Compound	Symmetry	Theory	Remark	Result
Bi₃SbSe₃	P2₁/m	r2SCAN and r2SCAN+rVV10	has imaginary modes	ion-clamped dielectric constant 39.0; refractive index 6.24; birefringence δ 1.275; below-gap reflectance 0.524; α_el 49.5 Å³ per formula unit; highest longitudinal-optic (LO) polar mode frequency 176 1/cm
NaSmTe₂	R-3m	r2SCAN and r2SCAN+rVV10	-	ion-clamped dielectric constant 6.83; ionic permittivity 8.00; refractive index 2.61; birefringence δ 0.370; below-gap reflectance 0.199; α_el 20.2 Å³ per formula unit
SrHfF₆	P2₁/c	r²SCAN	-	ion-clamped dielectric constant 2.12; ionic permittivity 5.11; refractive index 1.46; birefringence δ 0.024; below-gap reflectance 0.034; α_el 8.31 Å³ per formula unit
CoMnS2	P-4m2	r2SCAN+U+rVV10 and HSE06	-	ion-clamped dielectric constant 6.41; ionic permittivity 3.90; refractive index 2.53; birefringence δ 0.478; below-gap reflectance 0.188; α_el 11.9 Å³ per formula unit